Simulation summary

With DFT-PBE, we obtain for TiHfGe$_2$Si$_2$ in C2, No. 5 a mean distance between the hafnium site and the 10 closest atoms of 2.807 Å.